Calculated properties

Fe2Si [P-3m1, no. 164], +1.6% uniaxial strain along [0001], other dimensions held by SevenNet-l3i5 (machine-learned potential) → total energy per atom referenced to zero strain 3.311 meV per atom, uniaxial tensile stress (negative in compression) 5.997 GPa
Mg4Au3 [I4/mmm, no. 139], +1.2% biaxial strain in the (110) plane by PBEsol → calculated VBM–CBM gap 0.0 eV
WCoPt2 [I4/mmm], spins ferromagnetic by PBEsol → formation energy from the elements -0.2 eV atom⁻¹
IrTa7 [Pm-3, no. 200] by r2SCAN → Voigt-Reuss-Hill Poisson ratio ν_VRH 0.313, longitudinal wave velocity of the polycrystalline aggregate 4.592 km s⁻¹, S-wave velocity of the polycrystalline material 2.395 km s⁻¹, Debye temperature from elastic constants 306.2 K
SmCuO3 [Pm-3m] by PBEsol → average volume per atom 11 Å^3/atom
MoBr4 [C2/m, no. 12], +0.8% uniaxial strain along [001] by LDA → magnetic moment per atom 0.0 Bohr magnetons per atom
ZrSrN2 [I-42d, no. 122], at 1.5 GPa by HSE06 → average volume per atom 17 Å^3/atom
Cu2Y2Li [P4/mbm, no. 127] by PBEsol → formation energy from the elements -0.1 eV atom⁻¹
1T-Nb2CS2, at 0.5 GPa by rev-vdW-DF2 → DOS near E_F (about ±0.2 eV) 0.287 states/eV per atom
CoFe3 [P2/m, no. 10] by rev-vdW-DF2 → calculated VBM–CBM gap 0.0 eV
CdZnZr4C2 [P-6m2, no. 187] by PET-MAD-S 1.6 (machine-learned potential) → lowest optical-branch frequency at the BZ center (negative for an imaginary mode) 38.41 cm⁻¹
α-nitrogen (N), started as Pa-3 by HSE06+D3 (remark: doubtful: two programs disagree under rev-vdW-DF2) → lattice parameter a 5.545 Å [lab value: a = 5.67 Å (α, cubic)]
VNbF6 [Fm-3m, no. 225] by MS0 (remark: not the ground state) → magnetic moment per atom 0.2 Bohr magnetons per atom
C5H4N2O3S2 [P-1, no. 2], -3.6% biaxial strain in the (001) plane, other dimensions held by r2SCAN+D3(BJ) (remark: doubtful) → harmonic mean of the directional hole effective masses 1.670 mₑ
LiKSe [P4/nmm, no. 129] by WC (remark: doubtful: it includes the strain energy of another functional's geometry) → formation energy from the elements -1.3 eV atom⁻¹
YCo2B2 [I4/mmm], on the lattice of YCo2P2 by PBEsol → average nearest-neighbor distance 2.241 Å, average of the 5 shortest interatomic distances from the B site 2.257 Å
Al2In3P2Sb3 [R3m, no. 160] by SOGGA → formation energy from the elements -0.1 eV atom⁻¹
BaRu3Cu2 [P6/mmm] by HSE06 → DOS near E_F (about ±0.2 eV) 0.660 states/eV per atom
InIr4Ca2Si3 [P-4m2, no. 115] by SevenNet-l3i5 (machine-learned potential) → Voigt–Reuss–Hill shear modulus 28.38 GPa, Hill Young's modulus E_H 79.82 GPa, c11 183.8 GPa, c12 123.3 GPa, c13 120.2 GPa, c33 182.8 GPa
Ba4Rh2AgAuN2 [P4/mmm], P4/mmm order with 0% unlike pairs by HSE06 → calculated VBM–CBM gap 0.0 eV
CdRh6Ir [P4/mmm, no. 123] by PBEsol → c44 148.2 GPa, Voigt-Reuss-Hill Poisson ratio ν_VRH 0.281, longitudinal wave velocity of the polycrystalline aggregate 5.679 km s⁻¹, S-wave velocity of the polycrystalline material 3.135 km s⁻¹, Debye temperature from elastic constants 430.0 K
PbGeSi4N8 [I-4, no. 82] by PBEsol → average volume per atom 11 Å^3/atom
MnCs2F2Cl4 [I4/mmm, no. 139] by GAM → magnetic moment per atom 0.3 Bohr magnetons per atom
C2H6Hg [P21/c, no. 14] by rVV10 → m_e* 0.79 mₑ